First-principles data

compound, case, theory, remark, "ICOHP before modification, averaged over the intact back bonds to the Ni and Si neighbors of surface Si that goes on to bind 1 added I [eV]", mean ICOHP of the unbroken Si–Ni and Si–Si backbonds after surface modification (surface Si bound to 1 of the added I atoms) [eV]
"initially bare NiSi(010), in the setting Pnma, whose b is the shortest axis, after adsorbing 0.9 I per nm²", 1.13 nm² cell, r2SCAN+rVV10, from a provisional projection; the starting surface has a lower form, -2.53, -2.33